| Compound | Symmetry | System | Functional | Remark | Result | experiment |
|---|---|---|---|---|---|---|
| Pd2NbAl | Fm-3m | - | r2SCAN meta-GGA | - | spin polarisation of the current, negative for the minority spin 0.00 %; lowest plasma frequency of any direction 4.11 eV; highest plasma frequency of any direction 4.11 eV; resistivity times mean free path 12.7 10⁻¹⁶ Ω m²; resistivity times mean free path, along the best axis 12.7 10⁻¹⁶ Ω m²; resistivity times mean free path, along the worst axis 12.7 10⁻¹⁶ Ω m² | - |
| ErCr4Al8 | I4/mmm | - | r2SCAN, with independent particles | - | film's extinction coefficient k at 193 nm 2.58; film's refractive index n at 193 nm 1.31 | - |
| Na2CdSnS4 | I-4 | - | perturbation theory for the dielectric response (r2SCAN) | - | electronic permittivity behind the polarons 4.25 | - |
| Cu2CdIn2Se5 | C2221 | temperature: 300 | Boltzmann equation in the hybrid HSE06 | - | mean lattice thermal conductivity in HSE06 at 300 K 5.1 W/(m K); lattice thermal conductivity in its worst direction at 300 K by the Boltzmann equation in HSE06 4.67 W/(m K); ratio of the best direction's lattice thermal conductivity to the worst's at 300 K by the Boltzmann equation in HSE06 1.17; mean width of the phonons, as a share of their frequency, at 300 K by the Boltzmann equation in HSE06 3.33 %; share of the lattice thermal conductivity that is tunnelling between modes at 300 K by the Boltzmann equation in HSE06 4.08 % | - |
| ScVCl6 | P-31c | - | Boltzmann equation in the hybrid HSE06+D3 | - | share of the lattice thermal conductivity that is tunnelling between modes at 300 K by the Boltzmann equation in HSE06 6.97 %; mean width of the phonons, as a share of their frequency, at 300 K by the Boltzmann equation in HSE06 2.25 % | - |
| Ti4S | P2/c | - | r2SCAN meta-GGA | - | bulk modulus 118 GPa | - |
| Ti4Cd3 | I4/mmm | - | r2SCAN meta-GGA | - | volume 18.5 Å³/atom | - |
| GdNbO4 | C2/c | - | r2SCAN meta-GGA | - | density 6.85 g/cm³; energy above competing phases -112 meV/atom; cohesive energy 7.03 eV/atom | - |
| SrYScTe4 | P2/m | - | r2SCAN+rVV10 | - | bulk modulus 36 GPa | - |
| Sc3SbTe3 | Pm-3m | temperature: 300 | Boltzmann equation in r2SCAN | without scattering by electrons; metallic, and in good metals electrons carry most of the heat; the lattice part leaves out scattering by electrons, so may be too high | mean lattice thermal conductivity in r2SCAN at 300 K 7.29 W/(m K); lattice thermal conductivity in its worst direction at 300 K by the Boltzmann equation in r2SCAN 7.29 W/(m K); ratio of the best direction's lattice thermal conductivity to the worst's at 300 K by the Boltzmann equation in r2SCAN 1.00 | - |
| Ruddlesden-Popper Sr4Fe3O10 | - | - | r2SCAN meta-GGA | - | density 5.53 g/cm³; energy above competing phases -3 meV/atom; cohesive energy 5.30 eV/atom; states at Fermi level 0.11 per eV per atom | - |
| Y2O2(O2) | C2/m | - | r2SCAN meta-GGA | - | electronic permittivity by r2SCAN 3.88 | - |
| Ba3Ti3O8 | C2/m | - | r2SCAN meta-GGA | - | formation energy -3.25 eV/atom | - |
| BaZnF4 | Cmc21 | - | r2SCAN, of the electrons alone, at long wavelengths | - | birefringence 0.031; refractive index 1.559 | refractive index 1.524 (at 530 nm, greatest principal value) |
| ZnInGaTe4 | I-4 | (101) surface | r2SCAN+rVV10 | - | surface energy 0.47 J/m2 | - |
| GdAgTe2 | P-421m | gap: HSE06, wavelength: 589, thickness: 500 | an independent-particle absorption spectrum (r2SCAN, shifted to HSE06's gap) | - | computed height of the onset of absorption above the band gap 0.34 eV; refractive index at 589 nm 3.83; birefringence at 589 nm 0.117 | - |